Within rev-vdW-DF2, AuSe4S2Br2 [No. 2] is found to have a formation energy of 0.0 eV/atom.
Pr2Ga2Ge [Immm] was studied in DFT (r2SCAN), where its formation energy equals -0.6 eV/atom.
Sr2FeN2 [No. 2] was studied in DFT (r2SCAN), where its formation energy equals -0.7 eV/atom.
Within DFT (r2SCAN), BaMg5Bi4 [No. 164] is found to have a formation energy of -0.6 eV/atom.
SrCu4As2 [No. 166] was studied in r²SCAN+rVV10, where its formation energy equals -0.4 eV/atom.
ZrAuIn [No. 189] was studied in DFT (r2SCAN), where its formation energy equals -0.5 eV/atom.
Within DFT (r2SCAN), SrNi2P4 [Fddd] is found to have a formation energy of -0.7 eV/atom.
Within r²SCAN+rVV10, HfH2S [No. 160] is found to have a formation energy of -1.0 eV/atom.